Calculated properties

HSE gives Ti3Ga [Pm-3m] a calculated band gap of 0.00 eV.
MVS gives a thin (110)-oriented layer of MoRu2Al intermetallic (around 8 angstroms thick, outermost ruthenium swapped out for platinum) a density of states within about 0.2 eV of the Fermi level of 0.593 states/eV per atom.
HISS gives a (101) slab of Y3Ru2Zn intermetallic [#123] (film thickness 12.9 Å) (remark: doubtful: it includes the strain energy of another functional's geometry) a surface energy of 1.70 J/m².
SOGGA predicts that GdPd2Ga3 intermetallic [#191] has a magnetic moment of 1.17 μB per atom.
As measured, undoped ZnTa2O6 (Pbcn) has a band gap of 4.36 eV. r²SCAN predicts that C_O (site 1 of 2) in trirutile zinc tantalate (1 out of 24) has a calculated widest gap near the Fermi level of 1.055 eV and a calculated gap between filled and empty levels of 1.055 eV.
PET-OMAD-S (machine-learned potential) gives ordered Mg0.5Hg0.5Te0.25Se0.75 [#6] a shear modulus (Hill average) of 12.76 GPa, a Young's modulus (Hill average) of 34.93 GPa, a highest zone-centre vibration of the computed cell of 282.2 cm⁻¹, an energy of mixing from MgHgTe2 and MgHgSe2 in the Pmn21 structure of 24.75 meV/atom, a Poisson's ratio (Hill average) of 0.368 and a longitudinal speed of sound in a polycrystal of 3.241 km/s.
r²SCAN predicts that CaAs2 (calcium arsenide) [#62] has a lattice constant a of 6.955 Å, a lattice constant b of 3.776 Å, a lattice constant c of 10.58 Å, a density of 4.542 g/cm³, a mean distance to the nearest neighbour of 2.698 Å and a shortest distance between two atoms of 2.507 Å.
DFT-LDA predicts that a (001) slab of IrIn2O6 (iridium indium oxide) [#136] (film thickness 19.7 Å) (remark: doubtful: it includes the strain energy of another functional's geometry) has a surface energy of 1.95 J/m².
r²SCAN+rVV10 predicts that YPd5Si [P4/mmm] has a density of states within about 0.4 eV of the Fermi level of 0.161 states/eV per atom.
HSE gives Te_In in delafossite copper indium oxide (1 out of 7) a calculated widest gap near the Fermi level of 2.070 eV and a calculated gap between filled and empty levels of 0.000 eV.
HSE predicts that O_N (site 3 of 4) in Ga3N2P [#8] (1 out of 12) has a calculated widest gap near the Fermi level of 0.612 eV and a calculated gap between filled and empty levels of 0.000 eV.
r²SCAN+D3(BJ) gives a (11-20) slab of ordered Zr0.5Ti0.5B2 [#191] (film thickness 7.7 Å) a density of states within about 0.2 eV of the Fermi level of 0.400 states/eV per atom.
optB86b-vdW gives Sn_i⁰ in CdSnSe2 (cadmium tin selenide) [#2] (vs. pure elements, 24 atoms/cell) (remark: doubtful: it includes the strain energy of another functional's geometry) a formation energy of 2.34 eV.
DFT-LDA predicts that a (010) slab of Ca2AuGa intermetallic [#38] (film thickness 4.1 Å) (remark: doubtful) has a density of states within about 0.2 eV of the Fermi level of 0.681 states/eV per atom.
HSE gives the (11-20) surface of CaCdPH [P63mc] (4.2 Å film) an ionization energy of 5.10 eV.
MACE-MPA-0 (machine-learned potential) predicts that BeHgS2 [R3m] has a shear modulus (Hill average) of 24.32 GPa, a Young's modulus (Hill average) of 64.50 GPa, an elastic constant C11 of 85.16 GPa, an elastic constant C12 of 39.54 GPa, an elastic constant C13 of 45.01 GPa and an elastic constant C33 of 144.3 GPa.